According to r2SCAN meta-GGA, Sc$_{3}$PtAl$_{3}$Si$_{2}$ (scandium platinum aluminum silicide) (P-62m) has a R(450 nm) of 50 %, a R(550 nm) of 54 %, a R(633 nm) of 49 % and a R(650 nm) of 49 %.